DFT results

formula  symmetry  theory  surface energy [J/m2]
Tl2GeSe3(-111)  P-1  r2SCAN+rVV10  0.25